| formula | symmetry | system | functional | remark | result |
|---|---|---|---|---|---|
| ZrSnTe | P4/nmm | Hf substituting for Zr, 1 in 8 | DFT (PBE) | - | ΔE<sub>sub</sub> 0.49 eV |
| BAl3N4 | P-43m | Hg substituting for B, 1 in 4 | r2SCAN+D4 | doubtful | M<sub>tot</sub> per cell 0.972 μB |
| rutile germanium(IV) oxide | P4<sub>2</sub>/mnm, #136 | (101) facet, 7.2 Å slab | DFT (PBEsol) | - | EA 6.21 eV |
| In<sub>2</sub>PSb | P3m1, #156 | neutral missing Sb atom (V<sub>Sb</sub>) (site 2 of 2), 32-atom supercell | DFT (PBEsol) | - | computed energy separation between the highest filled and lowest empty states 0.000 eV |
| HfZrS<sub>4</sub> | C2/m, #12 | two-dimensional structure, 2-layer slab | DFT (LDA) | - | ionisation energy 6.57 eV |
| In4ScAlAs5N | P3m1 | - | DFT (r2SCAN) | - | energy relative to the composition-weighted average of In<sub>4</sub>ScAlN<sub>6</sub> and In<sub>4</sub>ScAlAs<sub>6</sub> in their P3m1 forms 110.2 meV per atom |
| PtS2 | P-3m1 | sheet, 4 layers | hybrid DFT (HSE06) | - | computed minimum direct band gap 1.639 eV |
| Al6As5P | Cm | - | GFN1-xTB (tight binding) | - | mean atomic volume 21.6 A^3/atom |
| MgZnF<sub>4</sub> | Cmmm, #65 | - | GLLB-SC | - | computed electronic band gap 8.71 eV |
| SnGe | R-3m, #166 | (11-20) facet, 4.4 Å layer with hydrogen surface passivation | DFT (PBE) | - | EA 3.62 eV |
| CeRhAs | Pnma, #62 | (010) facet, 6.5 Å slab | DFT (LDA) | - | ⟨d<sub>NN</sub>⟩ 2.477 Å; separation of the film's two opposite outermost atomic planes 4.518 Å; shortest interatomic contact 2.370 Å |
| SnPtTe4 | C2/m | (100) surface, 21.9 Å film | DFT (r2SCAN) | doubtful: it includes the strain energy of another functional's geometry | surface energy 0.02 J/m² |
| NaNCO | R3m, #160 | (11-20) facet, 5.2 Å slab | DFT (PBE) | - | ionisation energy 5.90 eV |
| Ge<sub>2</sub>Si | Pm, #6 | Ga replacing Ge (Ga<sub>Ge</sub>) (site 7 of 8), 1 in every 16 substituted | DFT (r2SCAN) | - | a 5.584 Å; unit-cell edge length b 3.947 Å; c lattice constant 11.87 Å; average of the 4 shortest interatomic distances from the doping site 2.408 Å; relative change in volume per atom 0.247 % |
| Zr<sub>2</sub>CSn MAX phase | - | B replacing C (B<sub>C</sub>), 1 in every 8 substituted | DFT (PBE) | - | DOS within ~0.4 eV of E<sub>F</sub> 0.384 states/eV per atom |
| WMoN<sub>2</sub> | Pnnm, #58 | (100) facet, 4.9 Å slab | DFT (PBEsol) | - | computed electronic band gap 0.00 eV |